| Compound | Symmetry | Case | Method | Remark | Result |
|---|---|---|---|---|---|
| Ti6GaSi | P-6m2 | - | WC | - | density of states within about 0.2 eV of the Fermi level 0.761 states/eV per atom |
| FTi | R-3m | at 3 GPa | r²SCAN+D3(BJ) | - | volume 12.4 Å³/atom |
| B₃NP₂ | Imm2 | +3% uniaxial strain along [010], other dimensions held | GFN1-xTB (tight binding) | - | energy relative to the unstrained cell 12.75 meV/atom; uniaxial stress, positive in tension 13.48 GPa |
| FScSe | C2/m | +1.5% biaxial strain in the (001) plane | PBEsol0 | - | computed smallest direct gap 3.371 eV |
| SnAs2O6F2 | P-3m1 | - | rVV10 | - | electron effective mass 0.40 m_e |
| SnTa | P2₁3 | - | PET-OMAD-S (machine-learned potential) | without LO-TO splitting | highest zone-center phonon 230 cm-1 |
| CuGaHg₂Se₄ | I-42m | - | r²SCANh | - | volume 25.2 Å³/atom |
| Pd₂TiZn | P4/mmm | - | DFT-HSE06 | - | density of states within about 0.2 eV of the Fermi level 0.573 states/eV per atom; mean Fermi velocity 4.333 10⁵ m/s |